Calculations on Sr2Ni3Ge5 (Ibam) with phonons alone in r2SCAN, at 300 K yield a mean free path of electrons at 300 K in r2SCAN of 5.3 nm.
With r2SCAN+rVV10, we obtain for AgGaTe2 (silver gallium telluride) (Ibam, orthorhombic) a density of 6.34 g/cm³, an energy above competing phases of 41 meV/atom, a cohesive energy of 3.06 eV/atom and a states at Fermi level of 0.02 per eV per atom. Experiment gives AgGaTe2 (I-42d) a cohesive energy of 2.81 eV per atom (mass spectrometry). Experiment gives AgGaTe2 (chalcopyrite, I-42d) a density of 6.05 g/cm³ (X-ray).